According to DFT (PBE), the (100) face of AgCu2AuSn2 [I4mm] (4.2 Å thick) has a mean distance to the nearest neighbour of 2.612 Å, a distance between the film's outermost nuclei of 4.087 Å and a shortest distance between two atoms of 2.533 Å.
At the DFT (LDA) level, the (110) face of rutile-type silicon dioxide (11.8 Å thick) shows a mean distance to the nearest neighbour of 1.724 Å, a distance between the film's outermost nuclei of 11.26 Å and a shortest distance between two atoms of 1.665 Å.
According to DFT (PBEsol), the (100) surface of FeTa2O6 [P42/mnm] (7.2 Å film) has a mean distance to the nearest neighbour of 1.911 Å, a distance between the film's outermost nuclei of 6.892 Å and a shortest distance between two atoms of 1.851 Å.
At the DFT (PBE) level, the (11-20) surface of Ga3AlAs4 [P3m1] (10.1 Å film) shows a mean distance to the nearest neighbour of 2.469 Å, a distance between the film's outermost nuclei of 8.546 Å and a shortest distance between two atoms of 2.425 Å.
According to DFT (PBE), the (010) face of ordered AlP0.5As0.25Sb0.25 [Cm] (10.1 Å thick) has a mean distance to the nearest neighbour of 2.412 Å, a distance between the film's outermost nuclei of 9.187 Å and a shortest distance between two atoms of 2.329 Å.
At the PBE+D3(BJ) level, an isolated sheet of antimony tritelluride (Sb2Te3) [Pnma] (layer count 1) shows a mean distance to the nearest neighbour of 2.920 Å, a height between the outermost atoms of 6.596 Å, a lattice constant a of 4.236 Å and a lattice constant b of 10.34 Å.
At the DFT (PBE) level, the (100) face of MoCoNiCu [I-4m2] (3.6 Å thick) shows a mean distance to the nearest neighbour of 2.368 Å, a distance between the film's outermost nuclei of 3.068 Å and a shortest distance between two atoms of 2.311 Å.
According to DFT (PBEsol), the (100) face of SiHfO4 [P4/nbm] (10.1 Å thick) has a mean distance to the nearest neighbour of 1.745 Å, a distance between the film's outermost nuclei of 9.326 Å and a shortest distance between two atoms of 1.664 Å.
According to DFT (PBEsol), a (100) film of Ga2O3 (about 12 Å thick, with In for the outermost Ga) has a mean distance to the nearest neighbour of 1.881 Å, a height between the outermost atoms of 10.50 Å and a distance from a replaced site to the nearest atom of the rest of the film of 2.090 Å.
According to DFT (PBE), the (001) surface of MgCuAl2 [Cmcm] (7.1 Å film) has a mean distance to the nearest neighbour of 2.549 Å, a distance between the film's outermost nuclei of 4.984 Å and a shortest distance between two atoms of 2.471 Å.
According to DFT (PBE), the (11-20) surface of RuMo [R-3m] (8.3 Å film) has a mean distance to the nearest neighbour of 2.594 Å, a distance between the film's outermost nuclei of 6.592 Å and a shortest distance between two atoms of 2.568 Å.
At the DFT (PBE) level, ScIn2AlN4 [Cmmm] (remark: doubtful: the cell's symmetry or starting geometry may have kept it from a lower structure) shows a mean distance to the nearest neighbour of 2.201 Å and a mean distance from Al to its 6 nearest neighbours of 2.236 Å.
According to r2SCAN+D3(BJ), an isolated sheet of YCI [C2/m] (thickness of 2 layers) has a mean distance to the nearest neighbour of 2.250 Å, a height between the outermost atoms of 17.43 Å and a mean spacing of the layers of 10.47 Å.
According to DFT (PBE), the (11-20) face of ordered Mg0.75Zn0.25O [R-3m] (6.0 Å thick) has a mean distance to the nearest neighbour of 2.008 Å, a distance between the film's outermost nuclei of 4.508 Å and a shortest distance between two atoms of 1.982 Å.
According to DFT (PBEsol), the (11-20) face of In3PAsSb [P3m1] (8.7 Å thick) has a mean distance to the nearest neighbour of 2.611 Å, a distance between the film's outermost nuclei of 7.687 Å and a shortest distance between two atoms of 2.516 Å.
At the DFT (PBEsol) level, a (11-20) thin film of CoCu (roughly 7 Å in thickness, outermost Co sites occupied by Ru) shows a mean distance to the nearest neighbour of 2.411 Å, a height between the outermost atoms of 6.257 Å and a distance from a replaced site to the nearest atom of the rest of the film of 2.400 Å.